Simulation summary

HfTi₂WO₈ [Imm2, orthorhombic] was studied in r2SCAN+rVV10, where its N(E) within ~0.4 eV of E_F equals 0.281 states/eV per atom, its spin polarization near the Fermi level equals 73.66 % and its maximum atom-resolved spin moment equals 1.110 μB.

Within PBEsol+U, WTi₃O₈ [Cm, monoclinic] ((001) biaxial strain, ε = -2.4%) (remark: doubtful: the cell's symmetry or starting geometry may have kept it from a lower structure) is found to have a N(E) within ~0.4 eV of E_F of 0.297 states/eV per atom.

Within DFT-PBE, ScNb₂VB₄ [Pm, monoclinic] is found to have a N(E) within ~0.4 eV of E_F of 0.458 states/eV per atom.

Within r2SCAN+rVV10, GaInBN3 [P3m1] is found to have a N(E) within ~0.4 eV of E_F of 0.363 states/eV per atom.